[ωB97M-V/SMD//B3LYP-D4] the transition state in the aqueous oxidation of the Si-Si bond of SiH(OSiH3)2-SiH3 (a cluster model of silicon's native oxide) by H2O2 with HCl, 3 further explicit waters, etchant at 1 mol/L, its parts already together, one-step oxidation; at this point: 2 Si-O bonds form, Si-Si breaks, O-O breaks and 3 H transfers: Si-Si Wiberg bond order (bond to the leaving group) = 0.77, intrinsic atomic orbital charge on the central Si = 1.27 e, intrinsic atomic orbital charge on the leaving Si = 0.33 e, Si-O Wiberg bond order (forming bond) = 0.47